Simulation summary

Formula & Symmetry & Method & Formation energy [eV/atom] \\
\hline
Y3URu4 & No. 217 & GGA-PBE & -0.29 \\
HfONH & No. 62 & r²SCANh & -2.08 \\
AgBrF5 & P4/m & r²SCAN+rVV10 & -1.05 \\
Cd2V2O7 & P-31m & r²SCAN+U & -2.04 \\